Relaxed structures from a DFT study of the gas-phase oxidative addition Ni(CO)3 + HF → NiHF(CO)3

They can include metastable forms and fragments. Learned potentials proposed many of the starting structures.

A free molecule (3 C, 1 F, 1 H, 1 Ni and 3 O atoms, singlet), relaxed in ωB97X-D3(BJ):
9
pbc="F F F"
Ni 0.014 -0.011 -0.034
C -1.769 -0.159 -0.62
O -2.822 -0.262 -1.013
C 0.877 1.662 -0.086
O 1.413 2.652 -0.159
C 0.808 -1.438 0.903
O 1.302 -2.308 1.425
F 0.707 -0.542 -1.654
H -0.529 0.406 1.236
